PdCo<sub>4</sub> [Immm, #71]
functional: PBEsol
formation energy: 0.1 eV per atom

ordered Mg<sub>0.5</sub>Cd<sub>0.5</sub>Te [Pm, #6]
functional: PET-MAD-S 1.6 (machine-learned potential)
formation energy: -0.8 eV per atom

SnGeSi [P3m1, #156]
functional: LDA
formation energy: 0.1 eV per atom

W2SeSO8 [Cm]
functional: HSE06
formation energy: -1.3 eV per atom

Sr2O5I [C2]
functional: SevenNet-0 (machine-learned potential)
formation energy: -1.8 eV per atom

V4As2CN [P-3m1]
functional: N12
formation energy: -0.7 eV per atom

VTa<sub>2</sub>MoC<sub>3</sub> [R3m, #160]
functional: HSE06
formation energy: -0.5 eV per atom

ordered Mg<sub>0.5</sub>Zn<sub>0.5</sub>S [P-4m2, #115]
functional: r2SCAN
formation energy: -1.3 eV per atom

GeZr4S3Se7 [P3m1]
functional: optB88-vdW
formation energy: -1.3 eV per atom

NbVCo10 [C2/m]
functional: PBEsol
remark: doubtful
formation energy: -0.1 eV per atom

Ca<sub>2</sub>CN<sub>2</sub>O [R-3m, #166]
functional: HSE06
formation energy: -1.6 eV per atom

ordered Pd<sub>3</sub>AuZn<sub>1.5</sub>Cd<sub>0.5</sub> [I4mm, #107]
functional: HSE06
formation energy: -0.5 eV per atom

CoNi [Pm-3m]
functional: RPA@PBEsol
remark: doubtful: it includes the strain energy of another functional's geometry
formation energy: 0.1 eV per atom

Zr<sub>4</sub>Ti<sub>2</sub>B<sub>3</sub>C [C2, #5]
functional: PBEsol
formation energy: -0.5 eV per atom

CoW [Pmma, #51]
functional: MS-PBEl
formation energy: 0.1 eV per atom

ordered Ba<sub>0.5</sub>Sr<sub>0.5</sub>AgTeF [P4mm, #99]
functional: r2SCAN-L
formation energy: -2.1 eV per atom

Cs2Pb2Br3Cl3 [Cm]
functional: SOGGA
formation energy: -1.4 eV per atom

NaGeAs [P3m1]
functional: SCAN+rVV10
formation energy: -0.3 eV per atom

ordered WGe<sub>0.2</sub>Si<sub>0.8</sub> [P4/mmm, #123]
functional: PBEsol
formation energy: 0.1 eV per atom

CdNaRbO<sub>2</sub> [C2/m, #12]
functional: LDA
formation energy: -1.3 eV per atom

SnZnTi<sub>2</sub> [I4/mmm, #139]
functional: r2SCAN
formation energy: -0.3 eV per atom

Pt<sub>2</sub>PdK<sub>2</sub>Te<sub>4</sub> [Fmmm, #69]
functional: LDA
remark: doubtful: it relaxed to a cell whose proportions differ from the given one's by over 8%
formation energy: -0.6 eV per atom

ZnPdLaSi<sub>2</sub> [I-4m2, #119]
functional: r2SCAN+SOC
formation energy: -0.8 eV per atom

NiIrSr<sub>2</sub>O<sub>6</sub> [I4/m, #87]
functional: HSE06
formation energy: -1.8 eV per atom